Computed values

Q: What does r²SCAN+rVV10 give for the etch step (*Ge)GeH(OH)2 + H2O(g) → *GeH + GeH(OH)3(g) (H2O breaking the last Ge-Ge back bond) on Ge(111):H (1 H per top Ge) (lateral cell size: 1.25 nm²)?
A: The d(Ge–H) of the new bond in the product is 1.54 Å.